Calculated properties

Formula; Space group; Case; Theory; Remark; Result
a free-standing (111) film of 6 cation layers cut from polar orthorhombic (Pca21) HfO2; -; polar axis c, 1×2 cell, with 2 × (OH⁻ added on the positive face and H⁺ added on the negative face), doped with 2 Y for Hf and 1 O vacancy per 90 Å² cell, dopants in the outermost cation layer at the polarization's positive face; r2SCAN on r2SCAN+rVV10 geometries; the same calculation in r2SCAN+rVV10 missed its lab check; segregation energy of Y dopants from mid-film sites (negative if energetically favourable) -1.734 eV per Y
uncovered Al(111) surface; -; reaction N2H4 → NHNH2* + H* (dissociative adsorption), 1.10 nm² cell; transition-state theory on rev-vdW-DF2//r2SCAN+rVV10; r2SCAN+rVV10 missed its lab check on barriers; "log10[k(300 °C)/s⁻¹], starting from the adsorbed state 6.0; log10[k(400 °C)/s⁻¹], starting from the adsorbed state 6.9"
low-density a-InGaZnO4 model with ρ = 4.75 g·cm⁻³; -; "O atom (neighbours Ga at 1.84 Å (which has 4 O), In at 2.09 Å (4 O), In at 2.14 Å (5 O); 2.75 Å from the defect) at an O vacancy (charge +2; the missing O was bonded to 2 In and 1 Ga; nearest metals In at 2.1 Å, In at 2.3 Å, Ga at 2.7 Å, Ga at 3.3 Å and Ga at 3.9 Å), 1 eV broadening, energy scale calibrated to ZnO's measured peak"; LAK with a full core hole on r2SCAN geometries; "such values missed their lab check; a learned potential made the glass"; "onset energy of the oxygen K-edge NEXAFS spectrum at the 0.25 Mb level 531.42 eV; normalized first moment of the O K-edge XAS spectrum over 528–548 eV 538.27 eV; O K-edge XAS peak position (1st of 4 peaks) 533.6 eV; absorption peak position E_peak at the O K edge (peak 2 of 4) 536.2 eV; E_peak (O K-edge absorption, peak 3 of 4) 537.7 eV; O K-edge XANES peak energy (peak 4 of 4) 547.3 eV"
substitutional I on the Si site 2.8 Å below the Si/Ti-terminated C54-TiSi2(131) surface; -; axes a < b < c; rev-vdW-DF2; this method missed its lab check on pure metals; "E_f(I_Si) vs. HI(g) − 0.5 H2(g) and solid Si 2.07 eV; ΔE_seg (this site minus the equivalent site at 4.6 Å depth) 0.05 eV"
TiSi; Pnma; vacancy-assisted La migration, on Si's site, paired with a vacancy of Si, axes b < c < a; r2SCAN meta-GGA; -; "net Bader charge of the La atom in the transition state 0.60 e; transition-state lanthanum magnetic moment 0 Bohr magnetons; V_rel (saddle point) 18.6 Å3; closest La-Ti contact in the saddle-point configuration 2.38 Å"
wurtzite GaN; P63mc; Ge on Ga's site next to interstitial N, charge +1, spin 1/2, about C1 symmetry, nucleus: Ga with 4 N at 1.90 to 1.93 Å, 1.9 Å from the atom with the most spin; DD-PBE0 on HSE06 geometries; the isotropic part lacks core polarization; "A_iso(⁶⁹Ga) 13.4 MHz; axial hyperfine coupling constant b of ⁶⁹Ga (with A∥ = a + 2b) 9.59 MHz"
BaF2(111); -; reaction Ba* + CO(g) → Ba(CO)* at a top Ba atom (originally bonded to 7 F), 1.48 nm² cell; r2SCAN+rVV10; not checked against measurements; reaction energy ΔE for taking up the ligand -0.19 eV
NH3 adsorbed on Ir(111) precovered with 2.5 Me-amd per nm²; -; 1.61 nm² cell, Me-amd: N,N'-dimethylacetamidinate; optB88-vdW//rev-vdW-DF2; "the same calculation in rev-vdW-DF2 missed its lab check on clean surfaces; the clean surface's cell may differ in width"; coverage-induced change in adsorption energy from the clean surface (positive if weaker) 0.45 eV